DFT results

At the HSE06 on r2SCAN geometries level, an H atom (neighbours Zn at 1.66 Å (which has 4 O), In at 1.81 Å (4 O); nearest O at 2.44 and 2.62 Å) at an O vacancy holding one H (charge -1; as H on metal; the missing O was bonded to 1 In, 1 Ga and 1 Zn; nearest metals In at 2.0 Å, Zn at 2.1 Å, Ga at 2.6 Å, Ga at 3.2 Å and Zn at 3.5 Å) in a-InGaZnO (In:Ga:Zn = 1:2:1) (remark: such values missed their lab check, which had only other elements; a learned potential made the glass; metals trap two of the electrons, and in HSE06 such forms are almost never as stable as charge +1; includes a lasting rearrangement of the glass) shows a quadrupole coupling C_Q of ²H of 0.091 MHz and a field-gradient asymmetry η of 0.09.